DFT results

[r2SCAN+rVV10] RhPoBr [C2/m]: volume = 25.9 Å³/atom
[r2SCAN+rVV10] Sn0.364Pb0.636S [Fm-3m], random alloy: mean nearest neighbour distances (Pb–S) = 2.97 Å, mean nearest neighbour distances (Sn–S) = 2.94 Å
[r2SCAN with HSE06 band edges] vanadium oxide (V2O5) [Cc], O vacancy, Wyckoff 4a (0.52, 0.16, 0.02), at the chemical potential limit that most favors the defect (remark: further charges may be stable): formation energy with Fermi level in mid gap = -1.16 eV
[r2SCAN+rVV10 with HSE06 band edges] potassium terbium sulfide (KTbS2) [R-3m], native S interstitial, at the chemical potential limit most favorable to the defect (remark: further charges may be stable): formation energy with Fermi level in mid gap = 1.48 eV
[hybrid DFT (HSE06)] gallium aluminum oxide (GaAl7O12) [R-3], O vacancy, Wyck. 18f, x/a = 0.0, y/b = 0.16, z/c = 0.25 (remark: further charges may be stable): transition level above valence band (+2/+1) = 3.45 eV, transition level below conduction band (+2/+1) = 4.01 eV, transition level above valence band (+1/0) = 3.92 eV, transition level below conduction band (+1/0) = 3.53 eV, transition level above valence band (0/-2) = 7.16 eV, transition level below conduction band (0/-2) = 0.29 eV
[DFT (r2SCAN)] Chevrel-phase LaMo6Se8, neutral Mo vacancy, Mo-rich: defect formation energy = 2.25 eV
[hybrid DFT (HSE06)] wurtzite ZnO, S incorporated on the O sublattice adjacent to Cl incorporated on the O sublattice: binding energy (positive if they attract) (Fermi level at mid-gap) = -0.04 eV, binding energy (positive if they attract) (Fermi level at the conduction band's bottom) = -0.04 eV, binding energy (positive if they attract) (between neutral defects) = -0.04 eV
[DFT (r2SCAN)] lanthanum copper sulfide (LaCuS2) [P21/c]: energy of formation = -1.69 eV/atom
[r2SCAN+rVV10] La4B2CI5 (001) [C2/m], terminated by I over I: work function = 4.26 eV
[DFT (r2SCAN)] Cu0.062Ga0.938N [P63mc], random alloy: mixing energy = 27.6 meV/atom, interaction parameter = 0.941 eV per shared site, net spin moment = 0.06 μB/atom, density = 6.09 g/cm³, volume above Vegard's law = 0.4 %
[r2SCAN+rVV10] Ca1.125Sr1.875SiO [Pnma], random alloy: mixing energy = 19.6 meV/atom, interaction parameter = 0.140 eV per shared site, density = 3.58 g/cm³, volume above Vegard's law = 0.3 %
[PBE0] w-AlN, Sc incorporated on the Al sublattice adjacent to Ga incorporated on the Al sublattice (remark: at or just beyond a band edge in HSE06): transition level above valence band (0/-1) = 6.11 eV, transition level below conduction band (0/-1) = 0.21 eV